Computed values

When Zr substituting for Ti in Ti2NbZn3 (P4/mmm) (1 in 8) is calculated with r2SCAN+D3(BJ), the density of states within about 0.4 eV of the Fermi level is 0.776 states/eV per atom. When Hf3Ti2Pt3 (P63/mcm) is calculated with v2-sregTM, the density of states within about 0.4 eV of the Fermi level is 0.904 states/eV per atom.